| Crystal | System | Theory | Remark | Result |
|---|---|---|---|---|
| oxygen vacancy in amorphous Al–Sn–Zn–O (Al:Sn:Zn = 1:2:4) | mean across sites | HSE06 (relaxed in HSE06) | a learned potential made the glass; probably too shallow; leaves out levels buried in the valence band, so may be too shallow | filled KS defect level referenced to the conduction-band minimum, charge 0 -1.54 eV |
| oxygen vacancy in amorphous indium–germanium oxide (In:Ge atomic ratio 5:1) | mean across sites | r²SCAN | a learned potential made the glass; probably too shallow; leaves out levels buried in the valence band, so may be too shallow; some of its traps are shallow in r2SCAN, and may ionise in a larger cell | filled KS defect level referenced to the conduction-band minimum, charge 0 -0.56 eV |
| oxygen vacancy in amorphous indium–scandium oxide (In:Sc atomic ratio 5:1) | mean across sites | r²SCAN | a learned potential made the glass; probably too shallow; leaves out levels buried in the valence band, so may be too shallow | filled KS defect level referenced to the conduction-band minimum, charge 0 -0.66 eV |
| oxygen vacancy in amorphous indium–magnesium oxide (In:Mg atomic ratio 5:1) | mean across sites | HSE06 | a learned potential made the glass; probably too shallow; leaves out levels buried in the valence band, so may be too shallow; some of its traps are shallow in r2SCAN, and may ionise in a larger cell | filled KS defect level referenced to the conduction-band minimum, charge 0 -0.68 eV |
| V_O containing one H in amorphous In_1Ga_1Mg_1O_x | mean across sites | HSE06 | a learned potential made the glass; not checked against measurements; leaves out levels buried in the valence band, so may be too shallow; some of its traps are shallow in r2SCAN, and may ionise in a larger cell | filled KS defect level referenced to the conduction-band minimum, charge -1 -1.14 eV |